VRh<sub>2</sub>Zn in Fm-3m by DFT-r2SCAN → interband ε2 (0.5 eV) 73, interband ε2 (0.75 eV) 47, interband ε2 (1 eV) 28, interband ε2 (1.25 eV) 28, interband ε2 (1.5 eV) 29, interband ε2 (2 eV) 27
Pd<sub>7</sub>SnSi<sub>2</sub> in I4/mmm by DFT-r2SCAN → permittivity at 633 nm (ε1) -4.3, permittivity at 633 nm (ε2) 19